DFT results

Compound & System & Method & Remark & Reverse barrier (from the adsorbed products) [eV] \\
\hline
amorphous HfO$_{2}$ with 6.7 OH/nm² & reaction O-H* + Ta(NtBu)(NEt2)3 → O-Ta(NtBu)(NEt2)2* + HNEt2 (first ligand exchange), 1.19 nm² cell & rev-vdW-DF2//r²SCAN+rVV10 & r2SCAN+rVV10 missed its lab check on barriers; a barrierless path may exist; crowded by its periodic images; one patch of a glass that a learned potential made; other bonds change too & 0.81 \\